DFT results

[hybrid DFT (HSE06)] tetragonal Y2TeO6 (I-42m): calculated electronic band gap = 4.06 eV
[PET-OMat-S (machine-learned potential)] tetragonal AlPtFe2C (P4/mmm) (remark: without LO-TO splitting): maximum zone-center phonon frequency (no LO-TO splitting) = 617 cm⁻¹